According to PBEsol on r2SCAN+rVV10 geometries, perovskite SrZrO3 with 1 Ca for Zr and 1 O vacancy in 8 formula units (lowest arrangement found, stress-free, space group P1, pseudocubic axes a ≤ b ≤ c) (remark: this method missed its lab check) has a clamped-ion permittivity ε_∞,a of 4.49, a high-frequency dielectric constant along b of 4.44 and an electronic (ion-clamped) permittivity along c of 4.48. According to r2SCAN with HSE06 band edges, Mn on Ce's site in ceria (CeO2) [Fm-3m] (remark: less sure for a partly filled d or f shell; r2SCAN misplaces the host's 4f levels; a charge may not be stable; the host's gap may be too narrow; this method missed its lab check) has a charge-state transition level (3+/2+) referenced to the VBM of 0.76 eV, a charge-state transition level (3+/2+) under the CBM of 2.87 eV, a charge-state transition level (2+/+) referenced to the VBM of 0.97 eV and a charge-state transition level (2+/+) under the CBM of 2.66 eV. At the PBE0-D3(BJ)/SMD//B3LYP-D4 with 12 explicit outer waters level, the aqueous half-reaction [Ru(NH3)6(H2O)]⁴⁺ + e⁻ ⇌ [Ru(NH3)6]³⁺ + H2O (remark: the method's mean absolute error on like measurements is 0.19 V) shows a standard-state reduction potential referenced to SHE of 1.95 V. According to PBEsol on r2SCAN geometries, solute Zr atoms in rhodium aluminide [Pm-3m, No. 221] (rich limits set by the pure elements or spontaneous vacancies, ignoring other compounds) (remark: the same calculation in r2SCAN missed its lab check; may not be converged with the cell's size; this route is in doubt) has an equilibrium activation energy for diffusion by the Rh vacancy mechanism, relative to its most stable site (Rh-rich limit) of 9.77 eV and an equilibrium activation energy for diffusion by the Rh vacancy mechanism, relative to its most stable site (Al-rich limit) of 3.96 eV. According to HSE06, the Ti_{Hf}–Vac_{O} pair in o-hafnium oxide [Pca2_1, No. 29] (charge +1, spin 1/2, on the O site with 4 Hf at a mean 2.18 Å, about C1 symmetry, nucleus: O with 3 Hf at 2.03 to 2.13 Å, 2.99 Å from the atom with the most spin) (remark: the electron may be partly the host's own) has a ¹⁷O isotropic hyperfine coupling constant of -3.10 MHz, a ¹⁷O anisotropic hfi parameter (A∥ − a)/2 of -0.82 MHz, a C_Q(¹⁷O) of 1.74 MHz, an asymmetry parameter η of 0.57, a spin density integrated over the atom's Voronoi cell of 0.006 electrons and a spin-up minus spin-down p occupation in the atom's PAW sphere of 0.002 electrons. At the r²SCAN level, an O atom (bonded to 1 Ga and 2 Zn; 2.74 Å from the defect) at an O vacancy (charge +2; the missing O was bonded to 1 Ga and 2 Zn; nearest metals Zn at 2.4 Å, Ga at 2.4 Å, Zn at 3.0 Å, Zn at 3.2 Å and Zn at 3.5 Å) in a-Ga-Zn-O (cation ratio Ga:Zn = 1:2) (remark: such values missed their lab check; a learned potential made the glass) shows a ¹⁷O quadrupole coupling C_Q (eQV_zz/h) of 5.55 MHz and an electric field gradient asymmetry parameter of 0.19. At the ωB97M(2) with measured sublimation enthalpies and rev-vdW-DF2's formation energy of the solid level, the reaction Sc(N(CH3)2)3(g) + SiH3CH3(g) → ScSi(s) + 3 CH3NCH2(g) + 5/2 H2(g) + CH4(g) (remark: the same calculation in ωB97M-V missed its lab check) shows an enthalpy change of the reaction at 298 K of 1.92 eV. At the r2SCAN+rVV10 level, the ligand transfer F* + SiHCl(CH3)2 → H* + SiFCl(CH3)2, which hands H to a top Al atom (originally bonded to 4 F and 2 O) on amorphous AlOF (1.39 nm² cell) (remark: not checked against measurements; one site of one small amorphous model; the starting site has a lower form) shows an adsorption energy of the unreacted molecule (negative = exothermic) of -0.88 eV, an overall reaction energy, separated reactants to separated products of 0.55 eV and an energy change from the separated reactants to the products as adsorbed, desorption not included of 0.63 eV. According to PBEsol on HSE06 geometries, the N_{O}–N_{O} pair in rutile germanium dioxide (charge -1, spin 1/2, about C1 symmetry, nucleus: O with 3 Ge at 1.87 to 1.93 Å, 2.68 Å from the atom with the most spin) has a ¹⁷O isotropic hyperfine coupling constant of -4.82 MHz, a ¹⁷O anisotropic hfi parameter (A∥ − a)/2 of -3.75 MHz, a C_Q(¹⁷O) of 7.47 MHz and a spin density integrated over the atom's Voronoi cell of 0.022 electrons. At the DD-r2SCAN level, the Ca_{La}–F_{O} pair in rhombohedral lanthanum aluminate (in its lowest form at each charge) (remark: rough, as the host's stress is far from linear; depends on the cell's size; not checked against measurements) shows a ∂(ε(+1/0) − E_VBM)/∂P of -5 meV/GPa and a d[E_C − ε(+1/0)]/dP of -4 meV/GPa. At the RPBE//rev-vdW-DF2 level, H loss from adsorbed Co(CH2CHCH2)(CO)3 to give Co(CH2CHCH)(CO)3* and H* on the Co/Si termination of CoSi(100) after preadsorption of 6.4 Cl atoms nm⁻² (1.56 nm² cell) (remark: the barrier may be too high, as the path starts above the reactants' lowest state; the surface itself rearranges; the layer rearranges into a higher form than its reference, and a lower one may exist; any barrier to entering the layer is left out) shows a transition-state energy referenced to the vapour-phase reactant of 2.73 eV. According to r2SCAN+rVV10, tetragonal (P42/nmc) Hf0.5Zr0.5O2 co-doped with 9.38 at.% Al and 9.38 at.% V (cation basis) (stress-free, one quasi-random Hf13Zr13Al3V3O64 cell) (remark: the tetragonal cell is distorted, and is tetragonal only on average) has an Al effective coordination number of 4.2, a mean bond distance of Al to its bonded neighbours of 1.823 Å, a Hf effective coordination number of 6.4, a mean bond distance of Hf to its bonded neighbours of 2.117 Å, a Zr effective coordination number of 6.3 and a mean bond distance of Zr to its bonded neighbours of 2.126 Å.